Computed values

crystal & symmetry & case & theory & result \\
\hline
Ga$_4$P$_2$AsSb & P$\bar{4}$2m & on the lattice of In4P2AsSb & GFN1-xTB (tight binding) & elastic stiffness c44 26.40 GPa; Poisson's ratio (Hill) 0.158; polycrystalline longitudinal elastic wave velocity v$_l$ 3.895 km s⁻¹; polycrystalline shear wave velocity 2.482 km s⁻¹; Debye characteristic temperature from elastic data 265.4 K \\
B1 GeC & - & - & rev-vdW-DF2 & density of states N(E) averaged over approximately E$_F$ ± 0.2 eV 0.443 states/eV per atom; mean carrier speed at the Fermi energy 7.014 10⁵ m/s; ΔE relative to Imm2 365.4 meV per atom \\